Computed values

DFT-PBEsol gives the (100) face of monoclinic Hf5ZrN6 [C2/m] (9.7 Å slab) (remark: doubtful: it includes the strain energy of another functional's geometry) a γ_surf of 3.2 J m-2.
PET-MAD-S 1.6 (machine-learned potential) predicts that the (0001) face of hexagonal Li3Bi (lithium bismuthide) [P63/mmc] (12.8 Å slab) has a γ_surf of 0.4 J m-2.
DFT-PBE predicts that the (11-20) face of rhombohedral InGa4P3As2 [R3m] (4.0 Å slab) has a γ_surf of 0.4 J m-2.
DFT-r2SCAN gives the (010) surface of WMo [Cmme] (4.4 Å film) (remark: doubtful: it includes the strain energy of another functional's geometry) a γ_surf of 3.1 J m-2.